Simulation summary

Q: What does PBEsol+D3 give for KRbCu2C4 in P4/mmm (1 + 1 superlattice)?
A: The heat of formation is 0.43 eV atom⁻¹.

Q: What does HSE06 give for trigonal Ru3Co2Ni in #156 (remark: doubtful: it includes the strain energy of another functional's geometry)?
A: The heat of formation is 0.04 eV atom⁻¹.

Q: What does MS-PBEl give for tetragonal LiBS2 in #122 (remark: doubtful: it includes the strain energy of another functional's geometry)?
A: The heat of formation is -0.83 eV atom⁻¹.

Task: estimate the HSE06 result for tetragonal Nb5RuGe2 in #115.
Answer: heat of formation -0.50 eV atom⁻¹